First-principles data

[r2SCAN meta-GGA] ZrN (Fm-3m), in uniaxial strain normal to (110), lateral lattice held (remark: past the first instability in r2SCAN): normal stress σ along the in-plane [001] direction at the highest point of the stress-strain curve (σ > 0 in tension) = 28.1 GPa, in-plane normal stress perpendicular to [001] at maximum stress (tension positive) = 16.3 GPa, d_min(Zr–N) at peak stress (neighbor pairs of the unstrained lattice) = 2.29 angstrom, maximum Zr–N bond length at peak stress (bonds as defined in the unstrained crystal) = 2.62 angstrom